Computed values

At the PBEsol ΔSCF on r2SCAN+rVV10 geometries level, a surface Hf atom (bonded to 4 O and 3 Cl, and to O of the adsorbate; 1.9 Å below the adsorbate-free surface's top heavy atom) beside intact adsorbed MeOH on monoclinic HfO2(-111) chlorinated to 2.3 terminal and 6.9 bridging Cl per nm² (areal coverage of 0.76 per square nanometer) (remark: its lab check passed, but had no case like this; its calibration, in a metal, may not carry over; less sure for a transition metal in a compound) shows a Hf 4f7/2 binding energy (referenced to the vacuum level of the adsorbate-free surface, calibrated to one measured line) of 22.97 eV.